r2SCAN on HSE06 geometries predicts that a substitutional Cd impurity (Cd_Si) in Si (charge -1, spin 1/2, about Cs symmetry, nucleus: Si with 3 Si at 2.32 to 2.33 Å and 1 Cd at 2.61 Å, with the most spin) (remark: sensitive to the k-mesh) has a net spin on the atom (in its Voronoi cell) of 0.316 electrons.
DD-PBE0 on HSE06 geometries predicts that an As atom occupying a Si lattice site (As_Si) in beta-Si3N4 (charge 0, spin 1/2, about Cs symmetry, nucleus: Si with 4 N at 1.73 Å, 3.13 Å from the atom with the most spin) (remark: this charge is never the stable one) has a net spin on the atom (in its Voronoi cell) of 0.008 electrons.
r2SCAN on HSE06 geometries gives a B–vacancy defect pair (B_Si–V_Si) in zinc-blende SiGe (an ordered alloy, charge -1, spin 1, about Cs symmetry, nucleus: Si with 4 Ge at 2.40 to 2.41 Å, 9.67 Å from the atom with the most spin, mean of 2 alike) a net spin on the atom (in its Voronoi cell) of 0.019 electrons.
r2SCAN on HSE06 geometries gives a N–N defect pair (N_C–N_i) in 4H-SiC (4H polytype, charge +1, spin 1/2, on the quasi-cubic site of C, about Cs symmetry, nucleus: C with 1 N at 1.38 Å and 2 Si at 1.80 Å, with the most spin) a net spin on the atom (in its Voronoi cell) of 0.661 electrons.
DD-PBE0 on HSE06 geometries predicts that the divacancy (V_Ge–V_Ge) in Ge (at the measured lattice, charge -2, spin 1, about C2h symmetry, nucleus: Ge with 4 Ge at 2.45 to 2.46 Å, 6.19 Å from the atom with the most spin, mean of 4 alike) (remark: the ground state is unsure; probably depends on the cell's size) has a net spin on the atom (in its Voronoi cell) of 0.013 electrons.
r2SCAN on HSE06 geometries predicts that a N–N defect pair (N_O–N_O) in monoclinic HfO2 (P21/c) (charge -1, spin 1/2, on the O site with 4 Hf at a mean 2.20 Å and the O site with 4 Hf at a mean 2.20 Å, about Ci symmetry, nucleus: Hf with 6 O at 2.06 to 2.27 Å and 1 N at 2.23 Å, 2.23 Å from the atom with the most spin, mean of 2 alike) (remark: this charge is never the stable one) has a net spin on the atom (in its Voronoi cell) of 0.010 electrons.
PBEsol on HSE06 geometries predicts that a Cl–vacancy defect pair (Cl_O–V_O) in monoclinic ZrO2 (charge -2, spin 1/2, on the O site with 4 Zr at a mean 2.21 Å and the O site with 3 Zr at a mean 2.09 Å, about C1 symmetry, nucleus: Zr with 6 O at 2.08 to 2.28 Å, 3.28 Å from the atom with the most spin) has a net spin on the atom (in its Voronoi cell) of 0.098 electrons.
hybrid DFT (HSE06) predicts that a F–Ge defect pair (F_O–Ge_Si) in quartz (SiO2) (P3221) (charge 0, spin 1/2, about C1 symmetry, nucleus: Si with 4 O at 1.60 to 1.61 Å, 3.17 Å from the atom with the most spin) has a net spin on the atom (in its Voronoi cell) of 0.005 electrons, a net s spin on the atom (in its PAW sphere) of 0.001 electrons, a net p spin on the atom (in its PAW sphere) of 0.002 electrons and a net d spin on the atom (in its PAW sphere) of 0.002 electrons.
DD-PBE0 on HSE06 geometries gives an Al atom occupying a Sn lattice site (Al_Sn) in rutile SnO2 (charge 0, spin 1/2, about C2v symmetry, nucleus: Sn with 6 O at 2.07 to 2.10 Å, 3.67 Å from the atom with the most spin, mean of 2 alike) a net spin on the atom (in its Voronoi cell) of -0.001 electrons.
PBEsol on HSE06 geometries predicts that a P–H defect pair (P_Si–H_i) in sinoite (Si2N2O) (charge +1, spin 1/2, about C1 symmetry, nucleus: P with 1 O at 1.55 Å and 3 N at 1.64 Å, part of the defect, 3.09 Å from the atom with the most spin) (remark: this charge is never the stable one) has a net spin on the atom (in its Voronoi cell) of 0.001 electrons.
PBEsol on HSE06 geometries gives Cu on Ti's site in tetragonal SrTiO3 (I4/mcm) (charge -1, spin 1, about C1 symmetry, nucleus: Ti with 6 O at 1.87 to 2.04 Å, 3.85 Å from the atom with the most spin, mean of 3 alike) (remark: some of the distortion may be the host's own) a net spin on the atom (in its Voronoi cell) of 0.017 electrons.
DD-PBE0 on HSE06 geometries predicts that a N–vacancy defect pair (N_O–V_O) in HfSiO4 (I41/amd) (charge +2, spin 1/2, about Cs symmetry, nucleus: Si with 3 O at 1.63 Å and 1 N at 1.77 Å, 1.77 Å from the atom with the most spin) has a net spin on the atom (in its Voronoi cell) of 0.013 electrons.
PBEsol on HSE06 geometries predicts that N on O's site next to a vacancy of La in hexagonal La2O3 (P-3m1) (charge +1, spin 1/2, on the O site with 4 La at a mean 2.39 Å, about C1 symmetry, nucleus: La with 7 O at 2.35 to 2.68 Å and 1 N at 3.24 Å, 3.24 Å from the atom with the most spin) has a net spin on the atom (in its Voronoi cell) of 0.009 electrons.